When tetragonal Mn5V4 (space group I4/mmm) (+3% shear, axes [001] and [100]) is calculated with r²SCAN, the mean distance to the closest neighbouring atom is 2.429 angstrom, the distance from vanadium to the closest atom in its first coordination shell is 2.423 angstrom and the longest V bond length in the first coordination shell is 2.530 angstrom.
When hexagonal ZrTe (space group P63/mmc) (at the lattice parameters of TiTe) is calculated with MS2, the DOS within ~0.2 eV of EF is 0.455 states/eV per atom and the average Fermi velocity is 3.339 10⁵ m/s.